Compound; Space group; Functional; Average volume per atom [Å³ per atom]
MgAlF₅ (magnesium aluminum fluoride); C2/c; DFT-r2SCAN; 11
MgGa₆Al₅Nb₃O₂₄; Cm; DFT-r2SCAN; 11